First-principles data

Compound; Space group; Theory; Remark; Mixing energy relative to SnPbSe2 and SnPbS2 in the P4/mmm structure [meV atom⁻¹]
Sn2Pb2Se3S; I4/mmm, tetragonal; WC; doubtful: it includes the strain energy of another functional's geometry; 4.129